Simulation summary

At the r2SCAN meta-GGA level, an O atom (neighbours Ga at 1.87 Å (which has 4 O), Zn at 1.89 Å (4 O), Zn at 1.96 Å (4 O); 2.54 Å from the defect) at an O vacancy (charge 0; the missing O was bonded to 1 In and 3 Zn; nearest metals In at 1.6 Å, Zn at 1.8 Å, Zn at 2.2 Å, Zn at 2.6 Å and In at 3.2 Å) in InGaZnO4 with an amorphous structure (remark: not checked against measurements; a learned potential made the glass; with the core hole its sign may differ) shows an O 1s XPS binding energy shift (initial-state approximation) referenced to the mean of all O sites in the defect-free film of -0.26 eV and a defect-induced initial-state shift in the O 1s binding energy of the same atom of 0.31 eV.
At the rev-vdW-DF2//r2SCAN+rVV10 level, ZrCp(NMe2)3 adsorbed on α-cristobalite SiO2(101) with 4.9 Si-CH3 per nm² (coverage 0.61 × 10¹⁴ cm⁻², molecular state) (remark: not checked against measurements) shows an energy of adsorption, negative when adsorption is favorable of -0.55 eV.